Computed values

r2SCAN meta-GGA gives Mg2CoRhO6 (space group R3) a net moment of 0.20 μB per atom. HSE06+D3 gives PbSnTeSe (space group R3m, No. 160) a volume of 29.0 Å³ per atom. r2SCAN meta-GGA predicts that CuMgS2 (space group R3m, No. 160) has a least plasma energy over polarisations of 2.26 eV, a ratio of the second-greatest to the greatest of the three principal plasma energies of 1, a share of sunlight that a flat surface absorbs of 57 %, a transmittance of daylight through a film 10 nm thick of 94 %, a plasmonic quality −ε1/ε2 at 633 nm of 0.00 and a reflectance at 633 nm of 23 %. r2SCAN+rVV10 gives Cs10Hf5O2F30 (space group C2/m, No. 12) a shear modulus of 11 GPa and a Young's modulus of 29 GPa.